DFT results

According to transition-state theory on r²SCAN+rVV10, the reaction Ru(EtCp)2 → Ru(EtCp)* + EtCp* (Ru(EtCp)2 = bis(ethylcyclopentadienyl)ruthenium) on bare a-HfO2 (cell footprint 1.19 nm², gas pressure set to 10 Pa) (remark: this method missed its lab check on sticking probabilities; a lower path may exist; one patch of a glass that a learned potential made) has a log10 of the backward rate constant (s⁻¹) at 250 °C of -4.0.

At the transition-state theory on rev-vdW-DF2//r²SCAN+rVV10 level, the reaction [C8H17O3P]H* + MoCl5 → [C8H17O3P]MoCl4* + HCl at a full inhibitor layer of octylphosphonic acid (bound by OctPO3H2 → PC8H18O3* + ½ H2; 5.0 per nm²), less one molecule per cell, on TiN(100) (clean surface) (cell footprint 1.78 nm², gas pressure set to 10 Pa) (remark: not checked against measurements; an unconfirmed saddle; each molecule is taken to wait as the bound ion; with estimated vibrations) shows a log10 of the backward rate constant (s⁻¹) at 400 °C of 7.8 and a log10 of the reactive sticking probability at 400 °C of -10.8.

At the transition-state theory on rev-vdW-DF2//r²SCAN+rVV10 level, the reaction ZrCp(NMe2)3 → C11H22N3Zr* + H* (by C-H scission; ZrCp(NMe2)3 = (cyclopentadienyl)tris(dimethylamido)zirconium) at a full inhibitor layer of (dimethylamino)trimethylsilane (bound by SiMe3(NMe2) → SiC5H14N* + ½ H2; 2.0 per nm²) on bare tungsten(110) (cell footprint 1.48 nm², gas pressure set to 10 Pa) (remark: not checked against measurements; a product has no bond to the surface, and might desorb; with estimated vibrations) shows a log10 of the backward rate constant (s⁻¹) at 250 °C of 6.6.

According to transition-state theory on r²SCAN+rVV10, the reaction Ru(tmm)(CO)3 → Ru(tmm)(CO)2* + CO* (Ru(tmm)(CO)3 = tricarbonyl(trimethylenemethane)ruthenium) at a full inhibitor layer of (3-aminopropyl)triethoxysilane (bound by APTES → SiC9H22NO3* + ½ H2; 1.3 per nm²), less one molecule per cell, on bare ruthenium(0001) (cell footprint 1.57 nm², gas pressure set to 10 Pa) (remark: not checked against measurements; from a constrained structure, not a true saddle; with estimated vibrations) has a log10 of the backward rate constant (s⁻¹) at 250 °C of 11.4 and a log10 of the reactive sticking probability at 250 °C of 0.0.

According to transition-state theory on r²SCAN+rVV10, the reaction Ta(NtBu)(NMe2)3 → Ta(NtBu)(NMe2)2* + NMe2* (Ta(NtBu)(NMe2)3 = (tert-butylimido)tris(dimethylamido)tantalum) at a full inhibitor layer of butanethiol (bound by BuSH → C4H9S* + ½ H2; 6.1 per nm²) on bare copper(111) (cell footprint 1.48 nm², gas pressure set to 10 Pa) (remark: not checked against measurements; a higher saddle may lie on the way; a product has no bond to the surface, and might desorb; a surface atom is drawn up, over an unknown barrier; from a constrained structure, not a true saddle; includes a rearrangement of the surface; with estimated vibrations) has a log10 of the backward rate constant (s⁻¹) at 250 °C of 7.3.